crystal; symmetry; theory; result
KPCl6; F-43m, no. 216; r2SCAN + SOC; "SOC-induced split-off energy of the valence band 0.071 eV; spin-splitting energy ΔE (VB) 0.00 meV; conduction-band spin splitting Δ_c 0.00 meV"
Cs2Hg2UTe4; P2/m, no. 10; r2SCAN+rVV10; uranium site moment 2.17 Bohr magnetons
CaLa5Zn4; P4/mmm, no. 123; DFT-r2SCAN; "lanthanum 5d occupation number per atom 2.7; band center ε_5d − E_F of occupied La states -1.39 eV; lanthanum 4f occupation number per atom 0.1; band center ε_4f − E_F of occupied La states -0.88 eV; zinc 3d occupation number per atom 9.9; band center ε_3d − E_F of occupied Zn states -7.15 eV"
YAu4Ga; P2/m, no. 10; DFT-r2SCAN; "gallium 4p occupation number per atom 2.2; band center ε_4p − E_F of occupied Ga states -4.30 eV"